{"formula": "Hg2SnS2Br2", "sg": "P21/c", "xc": "r2SCAN+rVV10", "average Bader charge of Hg [e]": 0.60, "average Bader charge of Sn [e]": 1.17, "average Bader charge of S [e]": -0.57, "average Bader charge of Br [e]": -0.61}
{"formula": "RbReCl6", "sg": "R-3", "xc": "r2SCAN+rVV10", "shortest Re–Cl bond length [Å]": 2.32, "shortest Rb–Cl bond length [Å]": 3.45}
{"formula": "Hf₂AgNa₃Se₆", "sg": "C2/m", "xc": "DFT (r2SCAN)", "VB1–VB2 splitting [eV]": 0.37}
{"formula": "C₁₀H₁₄CrN₂NaO₈", "sg": "C2/c", "xc": "r2SCAN+rVV10", "average Bader charge of Na [e]": 0.91, "average Bader charge of Cr [e]": 1.83, "average Bader charge of C [e]": 0.84, "average Bader charge of O [e]": -1.26, "average Bader charge of N [e]": -1.11, "average Bader charge of H [e]": 0.08}
{"formula": "SnGa₃Au₇", "sg": "C2/m", "xc": "DFT (r2SCAN)", "calculated bandgap energy [eV]": 0.00}
{"formula": "Au₄Sb", "sg": "I4/m", "xc": "DFT (r2SCAN)", "ρ × λ (worst axis) [×10⁻¹⁶ Ω m²]": 16.1}
{"formula": "Sn₂In₄Ba", "sg": "Cmmm", "xc": "DFT (r2SCAN)", "electric field gradient Vzz at Ba [×10²¹ V/m²]": 3.81, "ηQ(Ba)": 0.63, "abs(CQ) for Ba [MHz]": 21.7, "highest-frequency Ba NQR line [MHz]": 11.6, "electric field gradient Vzz at Sn [×10²¹ V/m²]": 5.48, "ηQ(Sn)": 0.59}
{"formula": "Ag3VCl2F6", "sg": "C2/m", "xc": "DFT (r2SCAN)", "abs(CQ) for Cl [MHz]": 17.1, "highest-frequency Cl NQR line [MHz]": 9.33}